- a-HfO2 (6.7 OH/nm²), GaCl3 adsorbed on a full inhibitor layer of (dimethylamino)trimethylsilane (bound by SiMe3(NMe2) + H* → SiC3H9* + C2H7N; 2.5 per nm²), less one molecule per cell,, slab cell with a surface area of 1.19 nm²: r2SCAN+rVV10 (remark: one patch of a glass that a learned potential made) d(Cl_ads–H_surf), shortest 2.24 angstrom, d(Ga_ads–O_surf), shortest 1.88 angstrom, height of the precursor's Ga relative to the undisturbed layer's topmost non-H atom -2.0 angstrom, net Bader charge of the adsorbed molecule -0.12 e